First-principles data

crystal; symmetry; system; functional; remark; result
the aqueous equilibrium [YF(H2O)7]²⁺ ⇌ [YF(OH)(H2O)6]⁺ + H⁺; -; -; PBE0-D3(BJ)/SMD//B3LYP-D4 with 12 explicit outer waters; "the same calculation in ωB97M-V/SMD missed its lab check; the method's mean absolute error on like measurements is 2.2 log units"; ionisation constant pKa at 25 °C 5.7
a-InGaZnO4 cooled at a rate of 270 × 10¹² K/s; -; "In atom (bonded to 5 O; 3.97 Å from the defect) at an O vacancy (charge 0; the missing O was bonded to 1 In, 1 Ga and 1 Zn; nearest metals Zn at 1.3 Å, Ga at 2.0 Å, In at 2.4 Å, Ga at 3.2 Å and Ga at 3.5 Å)"; HSE06 on r2SCAN geometries; "such values missed their lab check, which had only other elements; a learned potential made the glass"; indium-115 quadrupolar coupling C_Q 319 MHz
TaC; Fm-3m; Ta migration by the vacancy mechanism, self-diffusion, rich limits set by the pure elements or spontaneous vacancies, ignoring other compounds; RPBE on r2SCAN geometries; "the same calculation in r2SCAN missed its lab check; diffusion in real samples may be far faster"; "activation energy for diffusion including vacancy formation in the tantalum-rich limit 7.75 eV; activation energy for diffusion including vacancy formation in the carbon-rich limit 7.34 eV"
amorphous 5:1:3 indium-gallium-zinc oxide; -; "Ga atom (bonded to 4 O; 3.92 Å from the defect) at an O vacancy (charge +2; the missing O was bonded to 2 In and 1 Zn; nearest metals Zn at 2.0 Å, In at 2.4 Å, In at 2.5 Å, In at 3.4 Å and In at 3.5 Å)"; r2SCAN; "such values missed their lab check; a learned potential made the glass"; "⁷¹Ga QCC (C_Q) 18.6 MHz; asymmetry parameter η of the electric field gradient tensor 0.78"
GaAs (F-43m) at a substitutional Bi doping level of 6.9×10²⁰ cm⁻³ (As-site dopant fraction x = 3.12%); -; periodic dopants in the neutral charge state, lattice vectors of the r2SCAN-relaxed undoped host, spin-orbit effects omitted; TASK on r2SCAN geometries; not checked against measurements; number of free carriers per dopant atom in the host bands 0.00
beta-Si3N4; P63/m; interstitial Si, charge -2, Cs symmetry, atom: the defect's Si, with 2 N and 4 Si as neighbours; r2SCAN; -; "highest local vibrational mode (LVM) frequency with only this atom allowed to move 424 cm^-1; middle principal Einstein frequency of the atom with the rest of the lattice held fixed 298 cm^-1; lowest principal Einstein frequency of the atom with the rest of the lattice held fixed 265 cm^-1"
solution-phase Si-Si bond oxidation of SiH2(OH)-Si(OH)3 (Si cluster model, oxidizer: H2O2, solvent: water); -; multistep oxidation in 1 M etchant with 3 extra explicit solvent waters; r2SCAN-D4/SMD//B3LYP-D4; "this method missed its lab check; in ωB97M-V/SMD it lies below a neighboring minimum, so is no barrier from that side"; G_rel of the 1st TS (Si–O formation with 2-fold H transfer, 25 °C, separated reactants as reference) 53.6 kJ/mol
PtSi; Pnma; (110) surface, outer planes as cut: Si/Si/Pt2/Si at depths of 0.0/0.4/1.0/1.5 Å, axes: 5.7 × 3.6 × 6.0 Å; RPBE//rev-vdW-DF2; not checked against measurements; surface energy γ (at mid-range chemical potentials) 1.17 J/m^2